{"compound": "Ga2O7SiSr2", "space_group": "P2_1, #4", "method": "DFT-r2SCAN", "rms displacement of Si along the a axis at 298 K [Å]": 0.070, "√⟨u_b²⟩ of Si at 298 K [Å]": 0.070, "u_rms of Si along c at 298 K [Å]": 0.070, "rms displacement of O along the a axis at 298 K [Å]": 0.086, "√⟨u_b²⟩ of O at 298 K [Å]": 0.097, "u_rms of O along c at 298 K [Å]": 0.097}